Computed values

1. CaCrTeO$_{6}$ [#149]: r²SCAN+rVV10 net moment 0.00 μB per atom
2. Ti$_{2}$MnOs [#225]: DFT-r2SCAN net moment 0.17 μB per atom